crystal; symmetry; case; method; remark; Hf-177 isotropic HFCC [MHz]; axial hyperfine constant b of hafnium-177 with A∥ = a + 2b [MHz]
monoclinic hafnium oxide; P2_1/c, No. 14; La incorporated on the Hf sublattice (La_Hf), charge 0, spin 1/2, about C1 symmetry, nucleus: Hf with 7 O at 2.02 to 2.46 Å, 2.04 Å from the atom with the most spin; HSE06; the isotropic part lacks core polarization; -22.6; -0.97